TPSS predicts that ordered Hf0.5Zr0.5O2 [#88] (biaxial ε∥ = +2%, (001) plane) (remark: doubtful) has a hole mass (harmonic mean over directions) of 1.391 m_e.